Computed values

Crystal	Symmetry	System	Method	Result
MoReS$_4$	-	2D sheet	DFT-PBE	mean NN distance 2.397 Å; thickness between the outermost atoms 3.265 Å; cell parameter a 3.145 Å; lattice parameter b 5.565 Å; mean bond length between the Mo site and its 6 nearest neighbours 2.426 Å
cubic Ca$_3$PCl$_3$	#221	-	AM05	orientationally averaged effective hole mass (harmonic average) 0.412 m_e
orthorhombic InBi (indium bismuthide)	#59	-	DFT (r2SCAN)	calculated E$_{gap}$ 0.00 eV
hexagonal Mg$_2$PtLi	#194	-	DFT-PBEsol	calculated E$_{gap}$ 0.00 eV